We ran ωB97X-D3(BJ) on the gas-phase abstraction Sc(acac)3 + H → Sc(CH3C(O)CHC(CH2)O)(acac)2 + H2 (acac: acetylacetonate) and found that its C-H distance (reacting bond in the first reactant) is 1.10 Å, its C-H Mayer bond order (reacting bond in the first reactant) is 0.95, its Hirshfeld charge on the Sc in the first reactant is 0.54 e and its Hirshfeld charge on the C at the reaction site in the first reactant is -0.11 e.
When the reactant complex of the gas-phase abstraction Al(CH3CH(CH3)O)(CH3)2 + F → Al(CH3C(CH3)O)(CH3)2 + HF (spin doublet) is calculated with ωB97X-D3(BJ), the C-H distance (bond that the reaction breaks) is 1.11 Å, the C-H Mayer bond order (bond that the reaction breaks) is 0.93, the F-H distance (bond that the reaction forms) is 3.40 Å and the F-H Mayer bond order (bond that the reaction forms) is 0.00.
When the reactant complex of the gas-phase abstraction Ru(CH2CHCHCH2)(PhEt) + NH2 → Ru(cyclo[C(CHCH3)CHCHCHCHCH])(CH2CHCHCH2) + NH3 (doublet; PhEt: ethylbenzene) is calculated with ωB97X-D3(BJ), the C-H distance (bond that the reaction breaks) is 1.10 Å, the C-H Mayer bond order (bond that the reaction breaks) is 0.94, the N-H distance (bond that the reaction forms) is 2.71 Å and the N-H Mayer bond order (bond that the reaction forms) is 0.00.
When an intermediate of the gas-phase oxidative addition IrCp + CH4 → IrH(CH3)Cp (triplet state, old and new bonds both present) is calculated with ωB97X-D3(BJ), the C-H distance (bond that the reaction breaks) is 1.14 Å, the C-H Mayer bond order (bond that the reaction breaks) is 0.84, the Ir-C distance (bond that the reaction forms) is 2.33 Å, the Ir-C Mayer bond order (bond that the reaction forms) is 0.29, the Ir-H distance (bond that the reaction forms) is 1.99 Å and the Ir-H Mayer bond order (bond that the reaction forms) is 0.18.
We ran ωB97X-D3(BJ) on the gas-phase abstraction Mo(PhMe)2 + H → Mo(cyclo[C(CH2)CHCHCHCHCH])(PhMe) + H2 and found that its C-H distance (reacting bond in the first reactant) is 1.10 Å, its C-H Mayer bond order (reacting bond in the first reactant) is 0.96, its Hirshfeld charge on the Mo in the first reactant is 0.24 e and its Hirshfeld charge on the C at the reaction site in the first reactant is -0.11 e.
When the gas-phase abstraction SiH(N(CH3)2)3 + CH3 → SiH(N(CH2)(CH3))(N(CH3)2)2 + CH4 is calculated with ωB97X-D3(BJ), the C-H distance (reacting bond in the first reactant) is 1.10 Å, the C-H Mayer bond order (reacting bond in the first reactant) is 0.95 and the Hirshfeld charge on the C at the reaction site in the first reactant is -0.06 e.
We ran ωB97X-D3(BJ) on the gas-phase In(CH3)3 + NH2 abstraction product complex before separation into In(CH2)(CH3)2 and NH3 (spin doublet) and found that its C-H distance (bond that the reaction breaks) is 3.19 Å, its C-H Mayer bond order (bond that the reaction breaks) is 0.00, its N-H distance (bond that the reaction forms) is 1.01 Å and its N-H Mayer bond order (bond that the reaction forms) is 0.97.
We ran ωB97X-D3(BJ) on the transition state of the gas-phase abstraction Al(CH3CH(CH3)O)(CH3)2 + O → Al(CH3C(CH3)O)(CH3)2 + OH (reaction path with spin multiplicity 3) and found that its C-H distance (breaking bond) is 1.21 Å, its C-H Mayer bond order (breaking bond) is 0.67, its O-H distance (forming bond) is 1.45 Å and its O-H Mayer bond order (forming bond) is 0.25.
When the reactant complex of the gas-phase abstraction Pt(CH3)3Cp + NH2 → Pt(CH2)(CH3)2Cp + NH3 (doublet) is calculated with ωB97X-D3(BJ), the C-H distance (bond that the reaction breaks) is 1.10 Å, the C-H Mayer bond order (bond that the reaction breaks) is 0.95, the N-H distance (bond that the reaction forms) is 2.98 Å and the N-H Mayer bond order (bond that the reaction forms) is 0.00.